[G0W0@r2SCAN + r2SCAN relaxation energies] Ge (germanium), Rh on a lattice site (remark: an unsure finite-size correction; spin-orbit coupling matters here, and is left out; less sure for a partly filled d or f shell; a charge may not be stable; not converged with the cell's size; not checked against measurements): transition level above valence band (+1/0) = 0.15 eV
[LAK on r2SCAN geometries] amorphous In-Ga-Zn-O (In:Ga:Zn = 2:1:2), In atom (bonded to 6 O; 2.77 Å from the defect) at interstitial H (charge -1; as a hydroxyl; nearest metals In at 2.6 Å, Zn at 2.7 Å, In at 2.7 Å, In at 2.7 Å and In at 2.8 Å) (remark: such values missed their lab check, which had only other elements; a learned potential made the glass; it may ionize in a larger cell; metals trap two of the electrons, and in HSE06 such forms are almost never as stable as charge +1; includes a lasting rearrangement of the glass): quadrupole coupling C_Q of ¹¹⁵In = -202 MHz
[RPBE on r2SCAN geometries] tetragonal TiAl₃ (titanium trialuminide) [No. 139], Hf diffusion by exchange with a vacancy, substitutional on the Al site, paired with V_Al (remark: the same calculation in r2SCAN missed its lab check; an upper bound): activation energy of diffusion at a fixed vacancy concentration = 0.97 eV
[PBEsol ΔSCF on r2SCAN+rVV10 geometries] amorphous HfO2 with 6.7 OH per nm², N atom (bonded to 2 C and Hf; accepting an H bond from O) of intact adsorbed Hf(NMe2)4, coverage 0.84 per nm² (remark: its lab check passed, but had no case like this; one small patch, and a learned potential made the glass; at best metastable, as a reacted form is lower; a bond of the surface opens): core-level N 1s binding energy (from the vacuum level of the adsorbate-free surface, calibrated to one measured line) = 402.82 eV
[ωB97M-V/SMD//B3LYP-D4 with no outer waters and a literature proton hydration energy] acid dissociation [GeF₃(OH)(H₂O)₂] ⇌ [GeF₃(OH)₂]⁻ + H₂O + H⁺ in aqueous solution (remark: this method missed its lab check; the method's mean absolute error on like measurements is 4.1 log units): pKa at 25 °C = -5.4, standard Gibbs energy of reaction at 25 °C = -31.0 kJ/mol
[ωB97M-V/SMD//B3LYP-D4] intermediate IM2 in the attack of HF on Ge(OH)F₂-OGe(OH)₃ (a molecular model of GeO₂) leading to Ge–O cleavage in water, 3 further explicit waters, etchant at 1 mol/L, associative path; at this point: adduct: Ge-O Wiberg bond order (bond to the leaving group) = 0.58, intrinsic atomic orbital charge on the central Ge = 1.81 e, intrinsic atomic orbital charge on the leaving O = -0.93 e
[HSE06 (relaxed in HSE06) + transition-state theory with r2SCAN prefactors] amorphous InGaZnO₄ with an O vacancy, quenched at a rate of 3 K/ps, sample #7, 168 atoms (remark: a learned potential made the glass; not checked against measurements): log10 of the defect's diffusivity in cm²/s (at 100 °C, Fermi level at the conduction band minimum, with trapping at charge 0) = -24.4, log10 of the defect's diffusivity in cm²/s (at 200 °C, Fermi level at the conduction band minimum, with trapping at charge 0) = -19.4, log10 of the defect's diffusivity in cm²/s (at 300 °C, Fermi level at the conduction band minimum, with trapping at charge 0) = -16.1, log10 of the defect's diffusivity in cm²/s (at 400 °C, Fermi level at the conduction band minimum, with trapping at charge 0) = -13.8
[harmonic transition-state theory on optB88-vdW//rev-vdW-DF2] the reaction Al(Me-amd)I* → Al(Me-amd)* + I* on Al/Ir-terminated IrAl(110), Me-amd: N,N'-dimethylacetamidinate (remark: the same calculation in rev-vdW-DF2 missed its lab check on barriers): log10 of the forward rate constant in s⁻¹ (200 °C) = 11.2, log10 of the forward rate constant in s⁻¹ (300 °C) = 11.4, log10 of the forward rate constant in s⁻¹ (400 °C) = 11.5, log10 of the backward rate constant in s⁻¹ (300 °C, per site at unit coverages) = 9.2
[r2SCAN+rVV10] InP (indium phosphide), Sb on the In site: unpaired electrons (charge +2) = 0.0, unpaired electrons (charge +1) = 1, unpaired electrons (charge 0) = 0.0, local moment on the Sb atom (charge +1, in its PAW sphere) = 0.10 μB
[a collision-limit estimate on ωB97M(2)//PBE0-D3(BJ)] gas-phase reaction SiF(OH)3 → Si(OH)3 + F (remark: not checked against measurements): log10 of an upper bound on the high-pressure rate constant in s⁻¹ (200 °C) = -57.8, log10 of an upper bound on the high-pressure rate constant in s⁻¹ (300 °C) = -44.7, log10 of an upper bound on the high-pressure rate constant in s⁻¹ (400 °C) = -35.5
[B2GP-PLYP-D3(BJ)//ωB97X-D3(BJ)] gaseous GeH3(CF3), name: (trifluoromethyl)germane (remark: not checked against measurements): vertical ionization energy = 11.92 eV, adiabatic ionization energy = 10.47 eV
[transition-state theory on r2SCAN+rVV10] bare Cu(111), SiH3(NSi2H6) adsorbed, 0.88 nm² cell, gas at 10 Pa: log10 of the equilibrium fractional coverage by the intact molecule, ignoring reactions (250 °C) = -1.5
[transition-state theory on r2SCAN+rVV10] bare Ru(0001) surface, RuO4 adsorbed on a full inhibitor layer of butanal (bound by butanal → C4H7O* + ½ H2; 3.8 per nm²), in-plane cell area 1.57 nm² (remark: not checked against measurements; it binds more strongly between the inhibitors; the adsorbed precursor is ionized, so this holds only at about one per cell; with estimated vibrations): Arrhenius activation energy of molecular desorption (250 °C) = 0.99 eV, log10 of the prefactor of molecular desorption in s⁻¹ (250 °C) = 15.4, log10 of the rate constant of molecular desorption in s⁻¹ (150 °C) = 3.6, log10 of the rate constant of molecular desorption in s⁻¹ (250 °C) = 5.9, log10 of the rate constant of molecular desorption in s⁻¹ (350 °C) = 7.4
[a collision-limit estimate on PBE0-D3(BJ)] gas-phase reaction Ni(iPr-fmd)2 → Ni(iPr-fmd) + iPr-fmd, iPr-fmd: N,N'-diisopropylformamidinato (remark: not checked against measurements; a ground state's spin is unsure): log10 of an upper bound on the high-pressure rate constant in s⁻¹ (200 °C) = -14.3, log10 of an upper bound on the high-pressure rate constant in s⁻¹ (300 °C) = -7.9, log10 of an upper bound on the high-pressure rate constant in s⁻¹ (400 °C) = -3.5
[PBEsol] trigonal Al₂CaGe₂ [No. 164], cell and coordinates from the r²SCAN meta-GGA: mean Fermi velocity = 5.07 ×10⁵ m/s
[HISS] missing oxygen atom in amorphous In-Ga-Zn oxide with In, Ga and Zn in the atomic ratio 1:1:2, sample #4, 162 atoms (remark: a learned potential made the glass; not checked against measurements): transition level below conduction band (+2/0, between each charge's most stable site) = 0.40 eV